Computed values

lutetium oxysulphate (Lu2O2(SO4)) (space group I-42m) | PBE | mean atomic volume: 12.4 Å³ per atom
YZrTi2Si2 (space group P4/nmm) | r2SCAN | mean atomic volume: 19.1 Å³ per atom